Q: What does r2SCAN meta-GGA give for Zr2Ag2In [Cmmm]?
A: The average volume per atom is 20.0 Å³ per atom.

Task: estimate the r2SCAN+rVV10 result for monoclinic Ba2Sn2Bi2As [C2/m, #12].
Answer: average volume per atom 34.4 Å³ per atom

Q: What does r2SCAN meta-GGA give for SrLaCo2Si2 [P4mm]?
A: The average volume per atom is 22.3 Å³ per atom.

Q: What does r2SCAN meta-GGA give for monoclinic Mg2Ag2Zn [C2/m, #12]?
A: The average volume per atom is 17.6 Å³ per atom.

Task: estimate the r2SCAN meta-GGA result for orthorhombic LaZn3Ge [Cmcm, #63].
Answer: average volume per atom 19.2 Å³ per atom

Q: What does r2SCAN+rVV10 give for monoclinic CuPtCl4 [C2/c, #15]?
A: The average volume per atom is 23.1 Å³ per atom.

Task: estimate the r2SCAN meta-GGA result for rhombohedral Sr6Nb7O21 [R-3, #148].
Answer: average volume per atom 13.3 Å³ per atom

Q: What does r2SCAN meta-GGA give for monoclinic SrCuScSe3 [P21/m, #11]?
A: The average volume per atom is 23.5 Å³ per atom.

Q: What does r2SCAN meta-GGA give for monoclinic Ca5PuN4 [C2/m, #12]?
A: The average volume per atom is 19.1 Å³ per atom.

Q: What does r2SCAN+rVV10 give for orthorhombic RbCu2TaTe4 [Ama2, #40]?
A: The average volume per atom is 30.9 Å³ per atom.

Task: estimate the r2SCAN+rVV10 result for rhombohedral CdSnSbAs [R3m, #160].
Answer: average volume per atom 31.1 Å³ per atom

Task: estimate the r2SCAN+rVV10 result for tetragonal SmYO2Br2 [P4mm, #99].
Answer: average volume per atom 20.4 Å³ per atom

Task: estimate the r2SCAN meta-GGA result for tetragonal VNi5Al4 [P4/mmm, #123].
Answer: average volume per atom 11.8 Å³ per atom

Q: What does r2SCAN meta-GGA give for monoclinic SrAg11Zn [C2/m, #12]?
A: The average volume per atom is 19.0 Å³ per atom.

Task: estimate the r2SCAN meta-GGA result for monoclinic Ta10Nb [C2/m, #12].
Answer: average volume per atom 18.1 Å³ per atom

Q: What does r2SCAN+rVV10 give for monoclinic Cs2(OH)Br [P21/m, #11]?
A: The average volume per atom is 29.6 Å³ per atom.